Calculated properties

(11-20) Ca3STe2 surface (P-3m1, trigonal), 8.6 Å thick
functional: HSE06
calculated smallest direct gap: 2.730 eV

CuCd2GaTe4 (I-42m, tetragonal), neutral Ga_Cu, 32-atom simulation cell
functional: r2SCAN
mean outward shift of the defect site's first shell of neighbours: 0.095 Å
largest shift of a host atom: 0.110 Å

CaLaPd5P2 (P4/mmm, tetragonal), Zr_La, site fraction 1/4
functional: r2SCAN+SOC
density of states within about 0.4 eV of the Fermi level: 0.274 states/eV per atom

VSe2 (P63/mmc, hexagonal), two-dimensional crystal, 2-layer
functional: rVV10
density of states within about 0.2 eV of the Fermi level: 0.409 states/eV per atom
spin polarisation near the Fermi level: -30.19 %
largest spin moment on one atom: 0.945 μB

In4N3As (P3m1, trigonal), neutral Va_In (site 2 of 4), 32-atom supercell, referenced to the pure elements
functional: PET-OMat-S (machine-learned potential)
formation energy: 3.31 eV

Sc6GeTe5 (C2/m, monoclinic)
functional: PBEsol
volume: 23.8 Å³/atom

CuCdAlS3 (Cm, monoclinic)
functional: DD-r2SCANH
calculated widest gap near the Fermi level: 2.239 eV
calculated gap between filled and empty levels: 2.239 eV

MgMnP (P4/nmm), (100) surface, 5.6 Å film
functional: HSE06
remark: doubtful
work function: 4.16 eV

Ca3ZrPd4 (P4/mmm), (110) surface, 9.6 Å film
functional: HISS
remark: doubtful
density of states within about 0.2 eV of the Fermi level: 0.445 states/eV per atom

Nb2Mo4IrRh (Pm)
functional: BLYP
remark: doubtful: it includes the strain energy of another functional's geometry
energy of mixing from NbMo2Ir and NbMo2Rh in the Ama2 structure: -1.340 meV/atom

Mg4Au2Sn (R-3m, rhombohedral), neutral Mg_Au, 28-atom supercell, referenced to the pure elements
functional: SevenNet-l3i5 (machine-learned potential)
formation energy: 1.83 eV

(010) Pb4SnS4Se surface (Imm2, orthorhombic), 11.8 Å thick
functional: HISS+SOC
ionization potential: 4.89 eV